Computed values

Compound & Space group & System & Theory & Remark & Effective mass of electrons [m_0] \\
\hline
ordered W$_{0.5}$Mo$_{0.5}$S$_{1.5}$Se$_{0.5}$ & Pm & ultrathin sheet, number of layers: 2 & optB86b-vdW & doubtful & 0.52 \\
orthorhombic As4Na4SbV & I222 & - & DFT (PBE) & - & 1.31 \\
ScIn$_{2}$Ga$_{3}$Al$_{6}$P$_{12}$ & P1 & - & DFT-LDA & - & 0.29 \\
ordered Mg$_{0.5}$Zn$_{0.5}$SiO$_{3}$ & C2/c & - & DFT (PBEsol) & - & 0.45 \\
ordered In$_{0.6}$Ga$_{0.2}$Al$_{0.2}$P$_{0.4}$As$_{0.6}$ & Cm & - & DFT (PBEsol) & - & 0.04 \\
Pb$_{3}$ZrHfTiO$_{9}$ & Pm & - & rSCAN & doubtful & 2.42 \\
aluminum monoselenide (AlSe) & C2/m & - & r2SCAN+D3(BJ) & - & 0.44 \\
ordered Hf$_{0.75}$Ti$_{0.25}$S$_{2}$ & P2/m & - & DFT-LDA & doubtful & 0.67 \\
ordered In$_{0.5}$Ga$_{0.5}$Se$_{0.5}$Te$_{0.5}$ & P3m1 & ultrathin sheet, number of layers: 2 & PBE+D3(BJ) & - & 0.12 \\
RbBS$_{3}$ & P2$_{1}$/c & - & DFT (PBEsol) & - & 1.58 \\
ordered Hf$_{0.5}$Zr$_{0.5}$SSe & Cm & ultrathin sheet, number of layers: 2 & r2SCAN meta-GGA & doubtful & 0.42 \\
HfSiC2 & R3m & - & DFT (PBE) & doubtful & 0.44 \\
zirconium disulfide (ZrS$_{2}$) & Pca2$_{1}$ & - & DFT (PBE) & - & 0.82 \\
NaAg$_{2}$SbS$_{4}$ & I$\bar{4}$2m & - & PBE+D3(BJ) & - & 0.16 \\
InGaO$_{3}$ & R3c & - & DFT (PBE) & - & 0.16 \\
ordered Mg$_{2}$Si$_{0.75}$Ge$_{0.25}$ & Pm$\bar{3}$m & - & r2SCAN meta-GGA & - & 0.23 \\